Calculated properties

WS<sub>2</sub>F<sub>2</sub> [Cmcm]
functional: hybrid DFT (HSE06)
calculated VBM–CBM gap: 2.02 eV

AlBAs<sub>2</sub> [R3m]
functional: DFT (LDA)
remark: doubtful: it includes the strain energy of another functional's geometry
ΔE<sub>f</sub>: -0.05 eV atom⁻¹